Al2GaN3 (space group I-4m2, no. 119)
functional: PBEsol
density: 4.258 g/cm³
nearest-neighbor distance averaged over all atoms: 1.903 Å
lattice constant a: 3.127 Å
lattice parameter c: 13.21 Å
average of the 4 shortest interatomic distances from the N site: 1.913 Å

O6SW (space group P4/mmm, no. 123)
functional: PBE
density: 5.200 g/cm³
nearest-neighbor distance averaged over all atoms: 1.782 Å
lattice constant a: 3.745 Å
lattice parameter c: 7.100 Å
average of the 6 shortest interatomic distances from the S site: 1.792 Å

Ni3RuSi8 (space group P4/mmm, no. 123)
functional: r²SCAN
density: 5.182 g/cm³
nearest-neighbor distance averaged over all atoms: 2.336 Å
lattice constant a: 3.841 Å
lattice parameter c: 10.90 Å
average of the 8 shortest interatomic distances from the Ru site: 2.413 Å

Ga8MgNa (space group C2/m, no. 12)
functional: PBEsol
density: 5.112 g/cm³
nearest-neighbor distance averaged over all atoms: 2.663 Å
cell length b: 4.214 Å
lattice parameter c: 8.379 Å
β (conventional cell): 111.1 deg
average of the 16 shortest interatomic distances from the Mg site: 3.328 Å

GaAlNSb (space group R3m)
functional: PBEsol
density: 5.222 g/cm³
nearest-neighbor distance averaged over all atoms: 2.117 Å
lattice constant a: 3.594 Å
lattice parameter c: 19.83 Å
average of the 4 shortest interatomic distances from the N site: 2.058 Å

Fe2MnSi (space group Fm-3m, no. 225)
functional: PBEsol
density: 7.683 g/cm³
nearest-neighbor distance averaged over all atoms: 2.391 Å
lattice constant a: 5.522 Å
average of the 8 shortest interatomic distances from the Fe site: 2.391 Å
experiment: a = 5.663 Å (L21, 298 K)

CoFe2Ni (space group Pmma, no. 51)
functional: PBEsol
density: 8.870 g/cm³
nearest-neighbor distance averaged over all atoms: 2.466 Å
shortest Fe–neighbor distance in the first coordination shell: 2.461 Å
distance from iron to the furthest atom in its first coordination sphere: 2.505 Å

AlPO4 (space group P-421m)
functional: PBEsol
density: 4.182 g/cm³
nearest-neighbor distance averaged over all atoms: 1.721 Å
lattice constant a: 4.336 Å
lattice parameter c: 5.152 Å
average of the 6 shortest interatomic distances from the P site: 1.737 Å
experiment: AlPO4 (berlinite, P3121): density = 2.64 g/cm³

Ge2S5SbSc (space group P3m1, no. 156)
functional: rev-vdW-DF2
density: 4.079 g/cm³
nearest-neighbor distance averaged over all atoms: 2.627 Å
lattice constant a: 3.808 Å
lattice parameter c: 15.31 Å
average distance from the S site to its first coordination shell: 2.705 Å

Al6AsP5 (space group C222, no. 21)
functional: PBEsol
density: 2.603 g/cm³
nearest-neighbor distance averaged over all atoms: 2.375 Å
lattice constant a: 5.503 Å
cell length b: 16.50 Å
lattice parameter c: 5.503 Å
average of the 4 shortest interatomic distances from the Al site: 2.383 Å

CsF6RbZr (space group P-3m1, no. 164), P-3m1 ordering, 100% unlike pairs
functional: PBEsol
density: 4.277 g/cm³
nearest-neighbor distance averaged over all atoms: 2.228 Å
lattice constant a: 6.236 Å
lattice parameter c: 9.768 Å

Ag2BaSe2 (space group P-3m1, no. 164)
functional: PBEsol
density: 6.647 g/cm³
nearest-neighbor distance averaged over all atoms: 2.809 Å
lattice constant a: 4.476 Å
lattice parameter c: 7.357 Å
average of the 4 shortest interatomic distances from the Se site: 2.711 Å